DFT results

Crystal & Space group & Case & Method & Remark & Result \\
\hline
GaAlAs2 (P-4m2) with Si on 3.12% of the Al sites (3.4×10²⁰ cm⁻³) & - & ordered alloy, periodic array of neutral dopants, at the undoped r2SCAN lattice, no spin-orbit coupling & LAK on r2SCAN geometries & the same calculation in HSE06 missed its lab check & calculated change in the band gap on doping (between the host-like band edges) -0.022 eV \\
amorphous In-Ga oxide (In:Ga = 2:1) & - & O atom (bonded to 2 In and 2 Ga at 1.90 to 2.33 Å), defect-free, quenched sample 8 & LAK on r2SCAN geometries & such values missed their lab check; a learned potential made the glass & quadrupole coupling C_Q of ¹⁷O -1.80 MHz \\
outward diffusion of H at the Ru(10-10) surface & - & the most weakly bound atom of an adsorbed layer of 10.1 H atoms/nm² (7 per cell), with the others left on the surface, from its most stable site 2.15 to 4.3 Å deep to that up to 2.15 Å deep, no tunneling & r2SCAN+rVV10 + harmonic transition-state theory on rescaled rev-vdW-DF2 geometries and vibrations & not checked against measurements; the saddle leads to a state with another adatom moved & log10 of the rate constant in s⁻¹ (200 °C) 4.1; log10 of the rate constant in s⁻¹ (300 °C) 5.7; log10 of the rate constant in s⁻¹ (400 °C) 6.8 \\
amorphous mixed oxide of indium, gallium and zinc in the atomic proportions 1:3:2 & - & Ga atom (neighbours O at 1.88, 1.90, 1.98, 1.99 and 2.08 Å; nearest metal Ga at 2.95 Å; 2.54 Å from the defect) at interstitial H (charge +1; as a hydroxyl; nearest metals Ga at 2.5 Å, Ga at 2.5 Å, Ga at 3.3 Å, Zn at 3.4 Å and Ga at 3.5 Å) & LAK ΔSCF on r2SCAN geometries & not checked against measurements; a learned potential made the glass; without the cell's charged background, about 0.2 eV higher per unit of positive charge & core-level Ga 2p binding-energy shift (relative to its element's mean in the defect-free film) 0.81 eV \\
Cd2Cu9Ca & P4/mbm & r²SCAN geometry & r2SCAN + spin-orbit coupling & - & ballistic conductance per area (across the (001) plane) 0.581 ×10¹⁵ S/m²; ballistic conductance per area (across the (100) plane) 0.687 ×10¹⁵ S/m²; ballistic conductance per area (across the (110) plane) 0.672 ×10¹⁵ S/m²; ballistic conductance per area (across the (101) plane) 0.618 ×10¹⁵ S/m²; ballistic conductance per area (across the (111) plane) 0.647 ×10¹⁵ S/m² \\
amorphous InZnO_x (In/Zn = 2/1) & - & Zn atom (bonded to 4 O; 2.52 Å from the defect) at interstitial H (charge -1; as a hydroxyl; nearest metals Zn at 2.5 Å, In at 2.5 Å, Zn at 2.5 Å, In at 2.9 Å and Zn at 3.1 Å) & LAK on r2SCAN geometries & such values missed their lab check; a learned potential made the glass; it may ionize in a larger cell; metals trap two of the electrons, and in HSE06 such forms are almost never as stable as charge +1 & quadrupole coupling C_Q of ⁶⁷Zn -27.6 MHz \\
amorphous In-Ga-Zn oxide (In:Ga:Zn = 4:1:1) & - & O atom (neighbours Zn at 1.97 Å (which has 4 O), In at 2.10 Å (5 O), In at 2.10 Å (5 O), In at 2.38 Å (4 O); 2.32 Å from the defect) at an O vacancy holding two H (charge 0; as two H on metals; the missing O was bonded to 3 In; nearest metals In at 2.1 Å, In at 2.2 Å, In at 2.2 Å, In at 3.0 Å and In at 3.4 Å) & DFT-r2SCAN & such values missed their lab check; a learned potential made the glass & quadrupole coupling C_Q of ¹⁷O 3.23 MHz; field-gradient asymmetry η 0.62 \\
wurtzite GaN & P63mc & Mg on Ga's site next to a vacancy of Ga, net spin 3 μB at charge -1 and 2 μB at charge -2 & DFT-r2SCAN & the spin is unsure; the pair isn't bound at some charges; such energies were too low in their lab check & vertical emission energy if radiative (electron capture at charge -1) 0.74 eV; vertical photoionization energy (electron release from charge -2) 1.49 eV; vertical emission energy if radiative (hole capture at charge -2) 0.88 eV; vertical photoionization energy (hole release from charge -1) 1.62 eV \\
alpha-Al2O3 & R-3c & Ge on Al's site next to interstitial O, charge 0, spin 1/2, about C1 symmetry & DFT-HSE06 & this charge is never the stable one & net spin on all the Al atoms -0.01 electrons; net spin on all the Ge atoms -0.01 electrons; net spin on all the O atoms 1.02 electrons \\
AlH(CH3) on the Al/Co-terminated (110) surface of CoAl at an initial Cl coverage of 6.6 atoms nm⁻² & - & 0.91 nm² surface supercell & optB88-vdW//rev-vdW-DF2 & the same calculation in rev-vdW-DF2 missed its lab check on clean surfaces; a bond is so stretched that an adsorbate may be little more than its pieces; an adsorbed state may be short-lived & formation energy (against Al(s) and CH4(g)) -1.42 eV; change in adsorption energy from the clean surface (positive if weaker) 0.16 eV \\
amorphous InZnO_x (In/Zn = 5/1) & - & O atom (bonded to 3 In and 2 Zn; to 3 In and 1 Zn without the defect; 3.99 Å from the defect) at an O vacancy holding one H (charge +1; as H on metal; the missing O was bonded to 2 In and 1 Zn; nearest metals Zn at 1.9 Å, In at 2.2 Å, In at 2.6 Å, Zn at 2.7 Å and In at 3.3 Å) & HSE06 on r2SCAN geometries & such values missed their lab check; a learned potential made the glass; includes a lasting rearrangement of the glass & quadrupole coupling C_Q of ¹⁷O 0.81 MHz \\
GaSe/CuBiP2Se6 heterostructure (monolayer on polar monolayer) & - & √3×√3 supercell stacked on 1×1 with a 30° rotation, lattice mismatch taken up by the polar layer, whose dipole points away from the GaSe on its side without Cu & HSE06 on r2SCAN+rVV10 geometries & not checked against measurements & conduction band offset (GaSe's edge minus the polar layer's) 0.692 eV; conduction band edge of GaSe relative to the vacuum below the polar layer -2.993 eV \\